DFT results

Ba1 I5 Sb1 Sr3 in P2/m; r2SCAN+rVV10; volume 45.2 Å3/atom